Simulation summary

* NiTaSi (space group F$\bar{4}$3m): MACE-MPA-0 (machine-learned potential) cell volume per atom 14.9 Å³/atom